First-principles data

Compound	Symmetry	System	Theory	Remark	Result
SrPdSi2Ge	C2	-	PBEsol	-	density of states N(E) averaged over approximately E<sub>F</sub> ± 0.4 eV 0.323 states/eV per atom; SrPdSi<sub>3</sub>–SrPdGe<sub>3</sub> mixing energy (I4mm endmembers as reference) 12.02 meV atom⁻¹
NiAl2	I4/mmm	(100) surface, 10.0 Å film	HSE03	doubtful: it includes the strain energy of another functional's geometry	surface energy γ 1.64 J/m2
Sn<sub>2</sub>Ru<sub>2</sub>Mg	P4/mbm	(100) surface, 11.2 Å film	r2SCAN+SOC	doubtful: it includes the strain energy of another functional's geometry	surface energy γ 1.81 J/m2
Sn<sub>3</sub>Ge<sub>6</sub>Si<sub>14</sub>P	P1	far pair	GFN1-xTB (tight binding)	-	pair interaction energy E<sub>int</sub> (negative values indicate attraction) 1.152 eV